Computed values

With r2SCAN on r2SCAN+rVV10 geometries, we obtain for the reaction Si-O + H2O → Si-OH + H-O of one molecule with one Si-O bond in non-crystalline TiSi₂O₆ (attack on Si in one SiO4 unit, breaking a representative 1.61 Å bond to the O that bridges 1 Si and 1 Ti at 139°) (remark: not checked against measurements; a learned potential made the glass; other bonds change too; the search is unsure in glasses with a metal; counted from a lower form of the glass) an E(pre-reaction complex) − E(empty glass) − E(free molecule) of -0.36 eV.
Calculations on a defect pair of substitutional O on the As site and substitutional Mg on the Ga site in zinc blende gallium(III) arsenide (in the q = 0 charge state) with r2SCAN meta-GGA yield a ⟨q_Bader⟩ over 2 Ga atoms at 4.1 Å from the defect centre of 0.66 e, a ⟨q_Bader⟩ over 2 As atoms at 4.6 Å from the defect centre of -0.67 e and an atoms-in-molecules (AIM) charge of one arsenic atom 5.0 Å from the defect's center of -0.66 e.
With PBEsol on HSE06 geometries, we obtain for an O vacancy with added 2 F (charge 0; 0.2 Å into the amorphous Al2O3 from the interface; nearest its centre are F at 0.9 Å, Si at 1.6 Å and F at 1.7 Å) in a stack of amorphous Al₂O₃/amorphous SiO₂ heterostructure (remark: atoms' shifts narrowly missed their lab check; one small model of the interface) a change in initial-state Si 2p binding energy caused by the defect at one atom 1.6 Å from its centre of 1.19 eV, a change in initial-state O 1s binding energy caused by the defect at one atom 2.3 Å from its centre of 0.01 eV, a change in initial-state O 1s binding energy caused by the defect at one atom 2.4 Å from its centre of 0.10 eV, a change in initial-state Al 2p binding energy caused by the defect at one atom 2.5 Å from its centre of 1.17 eV, a change in initial-state O 1s binding energy caused by the defect at one atom 2.8 Å from its centre of 0.28 eV and a change in initial-state O 1s binding energy caused by the defect at one atom 2.9 Å from its centre of 0.29 eV.
With ωB97X-D3(BJ), we obtain for the gas-phase reaction Ru(C2H5)Cp(CO)2 + HOSiH2OSiH2OH → Ru(OSiH2OSiH2OH)Cp(CO)2 + C2H6 (second reactant: a molecular model of a pair of neighbouring silanols; surface modeled: silica) an interatomic distance R(H-O) of the newly created bond in the first product of 0.98 Å and a MBO of the newly formed H–O bond in product 1 of 0.89.
Calculations on Hf₀.₅Zr₀.₅O₂:Gd (Pca2₁, 6.25% cation-site substitution, 1.56% of O sites vacant for charge balance) (εxx = εyy = +2% referred to the polar phase's (001) plane, this phase's own lowest-energy orientation, one SQS realization, Hf₁₅Zr₁₅Gd₂O₆₃) with HSE06 on r2SCAN+rVV10 geometries (remark: not checked against measurements; 4f levels left out) yield a calculated electronic band gap (counting any defect levels) of 4.92 eV.
With r2SCAN on HSE06 geometries, we obtain for a defect pair of substitutional Cl on the O site and substitutional Be on the Ga site in monoclinic gallium(III) oxide (charge +1, spin 1/2, on the Ga site with 4 O at a mean 1.84 Å and the O site with 3 Ga at a mean 1.91 Å, about C1 symmetry, nucleus: Ga with 4 O at 1.82 to 1.94 Å, 1.94 Å from the atom with the most spin) a spin-up minus spin-down electron count in the atom's Voronoi cell of -0.006 electrons.
With r2SCAN meta-GGA, we obtain for C migration by the interstitial mechanism in Si2N2O (Cmc21) (path: the lowest for long-range travel, charge 0) (remark: not checked against measurements) a migration energy ΔEm of 3.49 eV.
With optB88-vdW//rev-vdW-DF2, we obtain for the dissociation of adsorbed CH₃C into adsorbed CH₂C and H on the Co/Si-terminated CoSi₂(110) surface (remark: the same calculation in rev-vdW-DF2 missed its lab check) a transition-state energy relative to the adsorbed reactant of 1.04 eV.